formula; symmetry; functional; density of states within about 0.2 eV of the Fermi level [states/eV per atom]
ZrNbSiGe; Pmm2; PBE; 0.479